Task: estimate the PBEsol on r2SCAN+rVV10 geometries result for a substrate-free film of 6 cation layers cut parallel to (001) from crystalline TiO$_2$ of the α-PbO$_2$ structure type (Pbcn) (indexed on a 4.5 × 5.5 × 4.9 Å cell, 2×1 cell, with 3 H2O taken up on each face per 50 Å² cell) (remark: not checked against measurements; sensitive to the arrangement of H).
Answer: size of the vacuum-level shift from one face to the other 0.00 eV